r2SCAN run on monoclinic YCuGa (C2/m) finished: atomic volume = 18.8 Å³/atom
r2SCAN run on Pd3Au2Zn2 (R-3m) finished: density of states at the Fermi energy = 0.28 per eV per atom